{"compound": "monoclinic Mg2TaN3", "space_group": "C2/c, #15", "method": "PET-MAD-S 1.6+D3(BJ) (machine-learned potential)", "shear modulus (VRH average) [GPa]": 80.32, "Hill-averaged Young's modulus [GPa]": 203.2, "Voigt-Reuss-Hill Poisson ratio ν_VRH": 0.265, "polycrystalline P-wave velocity [km s⁻¹]": 6.369, "polycrystalline shear wave velocity [km s⁻¹]": 3.600, "Debye temperature from elastic constants [K]": 518.9}
{"compound": "BaPdLiGa", "space_group": "R3m", "method": "r2SCAN+SOC", "density of states N(E) averaged over approximately EF ± 0.2 eV [states/eV per atom]": 0.716, "average Fermi velocity [10⁵ m/s]": 3.564}
{"compound": "tetragonal Na2GaAlO4", "space_group": "I-4, #82", "method": "mBEEF", "electron effective mass m* [m_0]": 0.41}
{"compound": "tetragonal Cd2ZnSeTe2", "space_group": "I-4m2, #119", "system": "in the Hg2ZnSeTe2 lattice", "method": "LDA", "frequency of the lowest Γ-point optical mode (negative values denote imaginary frequencies) [cm⁻¹]": 41.08}
{"compound": "tetragonal LaScV2O8", "space_group": "I-4m2, #119", "method": "PET-MAD-S 1.6 (machine-learned potential)", "V/N [A^3/atom]": 13.5}
{"compound": "La2TiNbGe2", "space_group": "P-4m2", "system": "+2% biaxial strain in the (001) plane, other dimensions held", "method": "HISS", "computed bandgap [eV]": 0.00}
{"compound": "GaB2N2Sb", "space_group": "P3m1", "method": "r2SCAN+rVV10", "V/N [A^3/atom]": 12.5}
{"compound": "Ta3In", "space_group": "P4/mmm", "system": "-1.2% biaxial strain in the (100) plane", "method": "r2SCAN", "density of states N(E) averaged over approximately EF ± 0.2 eV [states/eV per atom]": 0.552, "average Fermi velocity [10⁵ m/s]": 3.895, "energy relative to the unstrained structure [meV/atom]": 3.861, "mean biaxial stress (tension positive) [GPa]": -2.651}
{"compound": "stannite-type copper cadmium tin selenide", "method": "HSEsol", "computed bandgap [eV]": 0.66, "experiment": "band gap = 0.96 eV (tetragonal)"}
{"compound": "tetragonal PtCoNi2Ge2", "space_group": "P4mm, #99", "method": "HSE06", "computed bandgap [eV]": 0.00}
{"compound": "orthorhombic ordered Sc0.4Ga0.6N", "space_group": "Imm2, #44", "system": "in the Sc2Al3N5 lattice", "method": "vdW-DF-cx", "computed min. direct gap [eV]": 2.626}
{"compound": "γ-selenium(IV) oxide", "method": "B3LYP", "computed bandgap [eV]": 5.47}